{"formula": "a-HfO₂ (6.7 F/nm²)", "case": "surface Hf atom (bonded to 5 F and O, and to Cl of the adsorbate; 1.8 Å below the adsorbate-free surface's top heavy atom) beside intact adsorbed ZrCl4, areal coverage of 0.84 per square nanometer", "xc": "PBEsol ΔSCF on r2SCAN+rVV10 geometries", "remark": "its lab check passed, but had no case like this; one small patch, and a learned potential made the glass; the surface is metastable, as it has a lower form; its calibration, in a metal, may not carry over; a bond of the surface opens; less sure for a transition metal in a compound", "E_B(Hf 4f7/2) (adsorbate-free surface E_vac = 0, calibrated to one experimental line) [eV]": 22.66}